First-principles data

Q: What does DFT (r2SCAN) give for LaAu3Sn2 [Immm]?
A: The free-carrier plasma frequency is 3.57 eV, the rms electron group velocity at EF is 5.98 ×10⁵ m/s, the figure of merit ρ0λ is 24.7 ×10⁻¹⁶ Ω m², the minimum unscreened plasma frequency is 2.74 eV, the plasma frequency along the direction where it is highest is 4.48 eV and the resistivity–mean free path product along the best axis is 16.0 ×10⁻¹⁶ Ω m².